Relaxed structures from a DFT study of interstitial F at the Ga core of the 30° Shockley partial in GaSb (F-43m)

They can include metastable forms and reference structures, such as a clean host or a free molecule. Learned potentials proposed many of the starting structures, and made any amorphous part.

The defect in the dipole's cell (FGa288Sb288, charge -1), relaxed in r2SCAN:
577
Lattice="23.1983 -21.2788 1.0439 21.9976 21.2788 -0.9209 0 0 17.3492" pbc="T T T"
Sb 13.516 10.182 -0.386
Ga 31.074 11.063 -0.312
Sb 18.606 6.639 -0.197
Sb 26.132 6.619 -0.164
Ga 21.117 7.513 -0.162
Ga 28.628 7.498 -0.223
Sb 21.085 10.168 -0.175
Sb 28.592 10.151 -0.227
Ga 23.592 11.046 -0.171
Ga 16.041 11.066 -0.245
Sb 16.057 13.727 -0.197
Ga 26.09 14.585 -0.163
Sb 23.711 3.082 -0.078
Ga 18.674 3.986 -0.126
Ga 26.207 3.966 -0.107
Sb 23.59 13.702 -0.132
Ga 18.581 14.604 -0.146
Sb 26.118 17.242 -0.084
Sb 18.648 17.26 -0.037
Ga 21.168 18.149 -0.025
Sb 14.019 -0.481 0.15
Ga 23.831 0.428 0.051
Ga 16.463 0.451 0.058
Ga 14.036 -3.144 0.305
Ga 29.063 -3.105 0.252
Sb 31.662 -7.537 0.432
Sb 34.077 -3.992 0.445
Ga 36.43 -2.745 0.433
Ga 11.608 -6.828 0.502
Sb 11.627 -4.214 0.509
Sb 9.077 -7.583 0.642
Ga 34.184 -6.644 0.56
Ga 6.605 -3.132 0.774
Sb 6.65 -0.454 0.936
Ga 4.213 0.477 1.048
Sb 44.592 -0.462 1.184
Ga 42.111 0.438 1.252
Sb 4.565 3.119 1.306
Ga 7.12 3.988 1.376
Sb 36.988 -0.34 1.476
Sb 7.178 6.648 1.479
Ga 37.32 4.049 1.62
Sb 37.354 6.69 1.66
Ga 9.716 7.502 1.693
Sb 12.361 3.046 1.832
Sb 34.826 3.235 1.829
Ga 32.363 7.56 1.797
Sb 32.341 10.2 1.827
Ga 12.261 11.101 1.759
Ga 14.868 3.979 1.949
Sb 14.812 6.637 1.863
Sb 29.89 6.628 1.935
Sb 17.31 10.179 1.935
Sb 10.368 -0.674 2.005
Ga 29.957 3.971 2.001
Sb 22.375 6.624 2.015
Ga 17.331 7.521 1.957
Ga 24.878 7.502 2.005
Sb 24.842 10.155 1.994
Ga 27.341 11.034 1.95
Ga 19.825 11.059 1.99
Sb 19.833 13.715 2.027
Sb 27.331 13.685 1.985
Ga 22.344 14.595 2.048
Sb 32.55 -0.45 2.124
Sb 19.944 3.091 2.067
Sb 27.469 3.082 2.064
Ga 22.447 3.97 2.077
Sb 22.4 17.252 2.135
Ga 24.905 18.148 2.113
Sb 25.135 -0.456 2.21
Ga 20.098 0.443 2.241
Ga 27.631 0.427 2.164
Sb 17.61 -0.449 2.288
Ga 12.736 0.439 2.262
Sb 20.259 -18.171 2.384
Ga 22.76 -17.271 2.35
Sb 22.83 -14.614 2.43
Ga 25.339 -13.729 2.442
Ga 22.827 -6.642 2.44
Sb 22.766 -3.988 2.369
Ga 17.752 -3.103 2.395
Ga 25.269 -3.109 2.372
Ga 17.847 -13.709 2.496
Sb 17.851 -11.059 2.521
Sb 25.363 -11.07 2.473
Ga 20.349 -10.177 2.474
Ga 27.878 -10.19 2.52
Sb 20.326 -7.524 2.456
Sb 27.87 -7.531 2.493
Ga 15.312 -6.662 2.536
Sb 15.271 -4.007 2.482
Sb 30.326 -3.983 2.483
Ga 30.386 -6.643 2.576
Ga 10.335 -3.264 2.615
Ga 32.837 -3.074 2.562
Ga 34.833 0.721 2.65
Sb 32.943 -11.099 2.685
Ga 12.848 -10.222 2.661
Sb 12.833 -7.58 2.694
Sb 35.503 -7.506 2.751
Ga 7.824 -6.715 2.827
Sb 7.84 -4.072 2.887
Sb 37.984 -3.894 2.865
Ga 38.021 -6.545 2.992
Ga 8.112 0.452 2.994
Ga 40.536 -3.159 3.179
Sb 3.05 -0.462 3.221
Ga 0.575 0.45 3.287
Sb 40.91 -0.498 3.414
Sb 8.433 3.067 3.53
Ga 38.464 0.403 3.56
Sb 38.545 3.096 3.741
Ga 36.112 7.559 3.847
Ga 10.999 3.886 3.923
Sb 10.996 6.575 3.894
Ga 33.627 4.177 3.992
Sb 33.588 6.783 3.984
Ga 13.518 7.502 4.007
Sb 13.521 10.178 3.954
Ga 31.093 11.052 4.021
Sb 18.599 6.63 4.142
Ga 28.638 7.511 4.11
Sb 28.598 10.163 4.109
Ga 16.04 11.077 4.089
Sb 16.054 13.741 4.112
Sb 16.152 3.091 4.161
Sb 31.215 3.082 4.155
Ga 18.668 3.975 4.215
Ga 26.21 3.965 4.227
Sb 26.143 6.621 4.169
Ga 21.112 7.51 4.176
Sb 21.086 10.166 4.159
Ga 23.594 11.048 4.166
Sb 23.602 13.705 4.202
Ga 18.579 14.601 4.205
Ga 26.106 14.591 4.172
Sb 26.157 17.251 4.249
Ga 31.295 0.396 4.298
Sb 23.716 3.085 4.256
Sb 18.633 17.257 4.288
Ga 21.15 18.148 4.318
Sb 21.395 -0.451 4.395
Sb 28.816 -0.458 4.389
Ga 16.294 0.446 4.427
Ga 23.883 0.434 4.371
Sb 23.997 -18.164 4.511
Ga 26.518 -17.264 4.526
Ga 21.507 -3.103 4.528
Sb 13.792 -0.476 4.544
Ga 19.024 -17.267 4.573
Sb 19.085 -14.611 4.645
Sb 26.593 -14.607 4.614
Ga 21.582 -13.724 4.608
Sb 21.597 -11.067 4.64
Ga 24.102 -10.184 4.638
Sb 24.084 -7.529 4.619
Ga 26.594 -6.652 4.647
Ga 19.074 -6.645 4.626
Sb 19.016 -3.992 4.561
Sb 26.53 -3.998 4.57
Ga 14.007 -3.125 4.645
Ga 29.034 -3.105 4.613
Ga 29.117 -13.726 4.68
Sb 29.155 -11.062 4.702
Ga 16.603 -10.181 4.701
Sb 16.581 -7.532 4.69
Sb 14.118 -11.086 4.796
Ga 31.681 -10.178 4.824
Sb 31.697 -7.503 4.768
Ga 11.545 -6.652 4.848
Sb 34.268 -3.88 4.767
Ga 34.22 -6.562 4.86
Sb 11.521 -3.981 4.862
Sb 9.071 -7.577 4.978
Ga 6.667 -3.145 5.104
Ga 36.888 -3.106 5.151
Sb 6.919 -0.478 5.212
Ga 34.908 0.704 5.161
Ga 4.418 0.451 5.337
Sb 44.52 -0.463 5.56
Ga 42.042 0.441 5.637
Sb 4.595 3.109 5.632
Sb 37.18 -0.48 5.7
Ga 7.136 3.981 5.693
Sb 7.191 6.646 5.803
Ga 37.347 4.066 5.921
Sb 37.362 6.702 5.995
Ga 9.723 7.503 6.022
Sb 34.878 3.2 6.077
Ga 12.258 11.107 6.09
Sb 12.322 3.027 6.188
Sb 14.801 6.619 6.207
Ga 32.352 7.577 6.186
Sb 32.337 10.213 6.188
Ga 14.849 3.953 6.295
Ga 29.945 3.975 6.302
Sb 22.378 6.624 6.349
Sb 29.882 6.632 6.275
Ga 17.322 7.511 6.294
Ga 24.88 7.5 6.337
Sb 17.308 10.171 6.265
Sb 24.842 10.153 6.33
Ga 19.827 11.047 6.327
Ga 27.34 11.029 6.29
Sb 27.325 13.68 6.329
Sb 32.757 -0.381 6.409
Sb 19.95 3.092 6.402
Sb 27.459 3.084 6.405
Ga 22.451 3.971 6.413
Sb 19.845 13.704 6.361
Ga 22.354 14.593 6.38
Ga 24.917 18.153 6.436
Ga 20.125 0.443 6.537
Ga 27.581 0.43 6.547
Sb 22.412 17.25 6.459
Sb 17.644 -0.454 6.558
Sb 25.099 -0.459 6.576
Sb 20.249 -18.169 6.726
Ga 22.755 -17.268 6.692
Sb 22.76 -3.99 6.715
Ga 17.753 -3.107 6.718
Ga 25.261 -3.11 6.718
Sb 22.827 -14.61 6.77
Ga 17.854 -13.705 6.828
Ga 25.336 -13.718 6.782
Sb 25.368 -11.06 6.81
Ga 20.35 -10.176 6.815
Sb 20.323 -7.523 6.8
Sb 27.887 -7.517 6.829
Ga 22.824 -6.643 6.782
Sb 15.273 -4.011 6.801
Sb 30.38 -3.956 6.802
Ga 32.904 -3.02 6.844
Ga 12.568 0.422 6.764
Sb 17.853 -11.056 6.862
Ga 27.886 -10.177 6.859
Ga 15.318 -6.665 6.861
Ga 30.408 -6.621 6.906
Sb 32.945 -11.096 7.02
Ga 12.847 -10.224 6.963
Sb 12.836 -7.583 6.959
Sb 35.475 -7.495 7.078
Ga 10.305 -3.259 7.141
Ga 7.818 -6.727 7.172
Ga 38.009 -6.641 7.328
Sb 7.817 -4.087 7.262
Sb 38.046 -3.979 7.403
Ga 40.59 -3.119 7.515
Sb 3.115 -0.455 7.482
Ga 7.939 0.479 7.501
Ga 0.64 0.453 7.564
Sb 10.291 -0.667 7.754
Sb 40.767 -0.453 7.796
Ga 38.273 0.476 7.941
Sb 8.394 3.091 7.886
Sb 38.512 3.138 8.084
Sb 10.985 6.583 8.235
Ga 36.107 7.568 8.182
Ga 10.977 3.898 8.272
Ga 33.646 4.006 8.298
Sb 33.624 6.665 8.305
Ga 13.51 7.506 8.343
Sb 13.517 10.183 8.287
Sb 28.592 10.151 8.448
Ga 16.045 11.057 8.424
Ga 31.073 11.065 8.364
Sb 16.172 3.087 8.497
Sb 31.18 3.112 8.482
Ga 18.675 3.985 8.549
Sb 18.607 6.637 8.477
Sb 26.131 6.62 8.51
Ga 21.118 7.512 8.513
Ga 28.627 7.498 8.452
Sb 21.087 10.166 8.5
Ga 23.594 11.045 8.504
Sb 16.069 13.718 8.454
Sb 23.592 13.701 8.544
Ga 18.593 14.597 8.53
Ga 26.092 14.585 8.512
Ga 31.415 0.466 8.555
Sb 23.71 3.083 8.596
Ga 26.205 3.967 8.568
Sb 26.12 17.241 8.591
Sb 18.661 17.255 8.619
Ga 21.181 18.15 8.646
Sb 21.339 -0.451 8.746
Sb 28.916 -0.449 8.687
Ga 23.83 0.43 8.724
Ga 16.463 0.45 8.733
Sb 24.013 -18.163 8.839
Sb 14.02 -0.481 8.824
Ga 19.018 -17.272 8.915
Ga 26.531 -17.264 8.851
Sb 26.601 -14.607 8.942
Ga 21.578 -13.725 8.948
Sb 18.997 -3.989 8.901
Sb 26.555 -3.987 8.9
Ga 21.489 -3.103 8.867
Ga 29.07 -3.1 8.935
Sb 19.078 -14.612 8.985
Ga 29.126 -13.734 9.01
Sb 21.601 -11.067 8.977
Sb 29.158 -11.067 9.037
Ga 16.59 -10.185 9.04
Ga 24.107 -10.182 8.976
Sb 16.563 -7.533 9.031
Sb 24.095 -7.525 8.955
Ga 19.058 -6.643 8.966
Ga 26.606 -6.643 8.981
Ga 14.035 -3.144 8.979
Sb 14.093 -11.062 9.134
Sb 31.694 -7.5 9.107
Sb 34.228 -3.874 9.108
Ga 31.682 -10.177 9.16
Ga 11.608 -6.828 9.176
Ga 34.216 -6.56 9.208
Sb 11.627 -4.214 9.184
Sb 9.077 -7.582 9.317
Ga 6.607 -3.132 9.449
Ga 36.783 -3.033 9.569
Sb 6.652 -0.454 9.611
Ga 4.216 0.478 9.724
Sb 44.603 -0.461 9.854
Ga 42.126 0.441 9.916
Sb 4.567 3.12 9.981
Ga 7.122 3.989 10.05
Sb 36.948 -0.392 10.085
Sb 7.18 6.65 10.153
Ga 37.319 4.055 10.293
Sb 37.352 6.694 10.331
Ga 9.716 7.503 10.366
Ga 12.257 11.102 10.428
Sb 12.361 3.045 10.506
Sb 34.835 3.214 10.499
Sb 14.813 6.636 10.537
Ga 32.362 7.561 10.475
Sb 32.34 10.201 10.503
Ga 14.868 3.978 10.623
Sb 29.889 6.628 10.611
Ga 17.332 7.519 10.631
Sb 17.311 10.176 10.608
Ga 27.341 11.033 10.626
Sb 10.369 -0.675 10.681
Sb 19.944 3.092 10.742
Sb 27.466 3.084 10.739
Ga 29.954 3.971 10.679
Sb 22.376 6.623 10.691
Ga 24.878 7.501 10.681
Sb 24.843 10.155 10.67
Ga 19.827 11.055 10.665
Sb 19.836 13.713 10.706
Sb 27.331 13.685 10.661
Ga 22.348 14.595 10.723
Sb 32.523 -0.44 10.81
Ga 27.625 0.43 10.84
Ga 22.447 3.97 10.753
Sb 22.401 17.252 10.811
Ga 24.906 18.148 10.788
Sb 25.131 -0.456 10.883
Ga 12.737 0.439 10.937
Ga 20.098 0.443 10.917
Ga 22.766 -17.269 11.023
Sb 22.763 -3.989 11.041
Ga 25.265 -3.109 11.042
Sb 17.611 -0.449 10.963
Sb 20.265 -18.17 11.056
Sb 22.832 -14.613 11.104
Ga 25.342 -13.727 11.115
Sb 25.367 -11.068 11.147
Ga 20.348 -10.178 11.147
Sb 20.325 -7.525 11.13
Ga 22.826 -6.642 11.113
Sb 30.355 -3.978 11.149
Ga 17.751 -3.103 11.07
Ga 17.846 -13.71 11.169
Sb 17.85 -11.06 11.195
Ga 27.883 -10.187 11.193
Sb 27.877 -7.528 11.166
Ga 15.311 -6.661 11.211
Ga 30.394 -6.637 11.249
Sb 15.27 -4.007 11.157
Ga 32.873 -3.058 11.217
Ga 12.847 -10.22 11.337
Ga 10.336 -3.264 11.291
Ga 34.819 0.701 11.341
Sb 32.942 -11.096 11.359
Sb 12.832 -7.578 11.37
Sb 35.478 -7.498 11.416
Ga 7.824 -6.714 11.503
Sb 7.841 -4.071 11.563
Ga 38.013 -6.645 11.653
Sb 38.062 -3.987 11.712
Ga 8.113 0.452 11.67
Ga 40.61 -3.127 11.837
Sb 3.05 -0.461 11.896
Ga 0.575 0.451 11.962
Sb 40.896 -0.471 12.068
Ga 38.431 0.392 12.191
Sb 8.432 3.067 12.205
Sb 38.545 3.088 12.4
Ga 36.11 7.558 12.52
Ga 10.999 3.885 12.598
Sb 10.995 6.575 12.568
Sb 13.516 10.179 12.625
Ga 33.629 4.16 12.662
Sb 33.59 6.77 12.654
Ga 13.516 7.502 12.679
Ga 31.093 11.053 12.696
Sb 16.152 3.091 12.836
Sb 31.211 3.079 12.83
Sb 18.599 6.631 12.818
Sb 26.143 6.621 12.845
Ga 28.638 7.511 12.786
Sb 21.086 10.166 12.836
Sb 28.598 10.163 12.784
Ga 23.593 11.048 12.842
Ga 16.04 11.064 12.763
Sb 16.053 13.727 12.799
Ga 26.106 14.592 12.847
Sb 23.716 3.085 12.931
Ga 18.668 3.976 12.891
Ga 26.209 3.965 12.904
Ga 21.112 7.509 12.851
Sb 23.602 13.706 12.879
Ga 18.577 14.601 12.878
Sb 26.156 17.252 12.925
Ga 23.883 0.433 13.047
Ga 31.284 0.393 13
Sb 18.63 17.259 12.975
Ga 21.151 18.148 12.992
Sb 21.395 -0.451 13.071
Sb 28.806 -0.46 13.061
Ga 16.294 0.447 13.102
Sb 23.998 -18.164 13.186
Ga 19.023 -17.271 13.244
Ga 26.518 -17.264 13.201
Sb 19.016 -3.992 13.236
Sb 26.529 -4 13.233
Ga 21.507 -3.103 13.202
Sb 13.793 -0.475 13.219
Sb 19.083 -14.613 13.318
Sb 26.593 -14.607 13.288
Ga 21.581 -13.725 13.282
Sb 21.596 -11.068 13.313
Ga 24.101 -10.186 13.311
Sb 24.084 -7.53 13.292
Ga 26.594 -6.654 13.318
Ga 19.073 -6.645 13.301
Ga 14.008 -3.125 13.321
Ga 29.032 -3.108 13.272
Ga 29.117 -13.726 13.355
Sb 29.155 -11.062 13.377
Ga 16.603 -10.183 13.375
Sb 16.58 -7.533 13.365
Sb 31.698 -7.502 13.443
Sb 14.117 -11.087 13.47
Ga 31.681 -10.178 13.5
Ga 11.545 -6.652 13.524
Ga 34.219 -6.555 13.544
Sb 11.522 -3.981 13.538
Sb 34.254 -3.874 13.455
Sb 9.071 -7.577 13.654
Ga 6.666 -3.144 13.78
Ga 36.836 -3.069 13.897
Sb 6.917 -0.478 13.887
Ga 34.91 0.677 13.852
Ga 4.415 0.45 14.013
Sb 44.508 -0.461 14.23
Ga 42.026 0.44 14.313
Sb 4.593 3.108 14.307
Sb 37.197 -0.461 14.361
Ga 7.135 3.979 14.368
Sb 7.189 6.642 14.478
Ga 37.347 4.058 14.585
Sb 34.879 3.183 14.746
Sb 37.361 6.696 14.664
Ga 9.721 7.499 14.696
Ga 12.255 11.1 14.765
Sb 12.322 3.027 14.863
Sb 14.799 6.621 14.881
Sb 29.883 6.632 14.95
Ga 32.355 7.573 14.856
Sb 17.305 10.173 14.945
Sb 32.339 10.209 14.86
Ga 14.848 3.955 14.969
Ga 29.946 3.975 14.977
Sb 22.378 6.624 15.025
Ga 17.321 7.513 14.969
Ga 24.88 7.5 15.013
Sb 24.841 10.153 15.005
Ga 19.824 11.05 15.001
Ga 27.34 11.029 14.965
Sb 19.84 13.707 15.038
Sb 27.325 13.68 15.005
Sb 32.759 -0.404 15.083
Sb 19.95 3.092 15.077
Sb 27.461 3.082 15.08
Ga 22.451 3.97 15.089
Ga 22.35 14.594 15.054
Sb 22.406 17.252 15.137
Ga 24.913 18.154 15.111
Sb 17.645 -0.454 15.233
Ga 20.125 0.442 15.212
Ga 27.582 0.427 15.224
Sb 25.099 -0.46 15.252
Sb 20.245 -18.169 15.4
Ga 22.751 -17.27 15.366
Sb 22.824 -14.612 15.444
Sb 22.763 -3.99 15.387
Ga 17.755 -3.107 15.393
Ga 25.264 -3.112 15.387
Ga 12.568 0.423 15.438
Ga 17.853 -13.707 15.502
Ga 25.333 -13.721 15.455
Sb 17.852 -11.057 15.536
Sb 25.364 -11.064 15.484
Ga 20.349 -10.177 15.488
Ga 27.88 -10.184 15.532
Sb 20.323 -7.524 15.474
Sb 27.879 -7.524 15.502
Ga 15.319 -6.665 15.536
Ga 22.824 -6.644 15.456
Sb 15.275 -4.012 15.476
Sb 30.354 -3.964 15.459
Ga 32.878 -3.043 15.544
Ga 12.849 -10.226 15.638
Sb 12.837 -7.585 15.634
Ga 30.395 -6.627 15.578
Sb 32.941 -11.102 15.696
Sb 35.464 -7.505 15.759
Ga 7.817 -6.727 15.847
Ga 10.305 -3.259 15.816
Sb 7.817 -4.087 15.936
Ga 37.999 -6.658 16.018
Sb 38.051 -4.006 16.071
Ga 40.581 -3.115 16.206
Sb 3.105 -0.454 16.156
Ga 0.626 0.45 16.241
Ga 7.938 0.478 16.175
F 35.602 -1.714 16.403
Sb 10.29 -0.667 16.428
Sb 40.752 -0.446 16.475
Ga 38.259 0.496 16.63
Sb 8.393 3.09 16.561
Sb 38.517 3.153 16.753
Ga 10.976 3.898 16.947
Sb 10.984 6.582 16.91
Ga 36.111 7.561 16.857
Ga 33.647 4.005 16.965
Sb 33.626 6.663 16.976
Ga 13.509 7.507 17.018
Ga 31.427 0.461 17.223
Sb 16.171 3.088 17.172
Sb 31.183 3.108 17.155
Sb 21.34 -0.452 17.421
Sb 28.924 -0.452 17.361
Sb 24.006 -18.167 17.514
Ga 26.525 -17.271 17.526
Ga 21.494 -3.104 17.541
Ga 19.021 -17.264 17.591
Sb 26.593 -14.615 17.616
Ga 21.579 -13.722 17.623
Sb 24.093 -7.525 17.629
Ga 19.059 -6.643 17.641
Sb 19 -3.989 17.576
Sb 26.55 -3.988 17.574
Sb 19.08 -14.607 17.66
Ga 29.117 -13.747 17.685
Sb 21.601 -11.066 17.652
Sb 29.143 -11.084 17.712
Ga 16.591 -10.186 17.714
Ga 24.106 -10.182 17.651
Sb 16.564 -7.534 17.706
Ga 26.603 -6.645 17.655
Sb 14.095 -11.067 17.808
Ga 31.663 -10.205 17.837
